| Crystal | Symmetry | System | Functional | Remark | Formation energy E_f [eV] |
|---|---|---|---|---|---|
| InGa5AsSb5 | P2 | neutral Ga monovacancy (V_Ga) (site 1 of 3), 24-atom cell, from the pure elements | PBEsol | doubtful: the k-mesh, or the interpolation on it, may be too coarse | 1.78 |
| In2GaSb3 | P2_1 | neutral O in an interstitial position (O_i), 24-atom cell, from the pure elements | mBEEF | doubtful: it includes the strain energy of another functional's geometry | -1.64 |
| CdZnIn4O8 | R3m | neutral In monovacancy (V_In) (6-fold site), 28-atom cell, from the pure elements | SevenNet-0 (machine-learned potential) | - | 7.82 |
| ZrCuGa | P-6m2 | neutral Ga-on-Zr antisite (Ga_Zr) (site 2 of 2), 36-atom cell, from the pure elements | r2SCAN+D3(BJ)-ATM | - | 2.28 |
| Pd14ZnAs | Amm2 | neutral Pd vacancy (site 5 of 7), 32-atom cell, from the pure elements | r2SCAN+rVV10 | - | 1.37 |
| Sr2NbO4 | I4/mmm | neutral Nb monovacancy (V_Nb), 35-atom cell, from the pure elements | MACE-MPA-0 (machine-learned potential) | - | 1.20 |
| BaAgZn2 | R-3m | neutral B in an interstitial position (B_i), 32-atom cell, from the pure elements | r2SCAN+SOC | - | 1.74 |
| Zr2PdZn2 | P4/mbm | neutral Zn-on-Pd antisite (Zn_Pd), 30-atom cell, from the pure elements | GAM | doubtful: it includes the strain energy of another functional's geometry | 0.56 |
| Ni2SeS3 | - | neutral S vacancy in a sheet, 36-atom cell, from the pure elements | MACE-MPA-0 (machine-learned potential) | - | 0.66 |
| Pd5CuSn2 | Pbam | neutral Sn monovacancy (V_Sn), 32-atom cell, from the pure elements | r2SCAN+D3(BJ)-ATM | - | 2.28 |
| Ca2VMnO7 | Cm | neutral Ca interstitial, 33-atom cell, from the pure elements | PBEsol | - | -3.21 |
| LuScTa2O8 | P2 | neutral Ta monovacancy (V_Ta) (site 1 of 2), 24-atom cell, from the pure elements | r²SCAN | - | 16.83 |